formula, space group, case, functional, mean density of states in a window of roughly ±0.4 eV centred on EF [states/eV per atom]
RuO3, P6322, -, LDA, 0.446
Zr4NbNi5Sn5, R3m, "Ge_Sn center (site 5 of 5), 1 in every 15 substituted", BEEF-vdW, 0.325